Simulation summary

We ran rMS-RPBEl on Be4Si3CN8 (C2) (remark: doubtful: the cell and its end members may not have kept one structure) and found that its energy of mixing from BeCN2 and BeSiN2 in the I-42d structure is 122.2 meV/atom.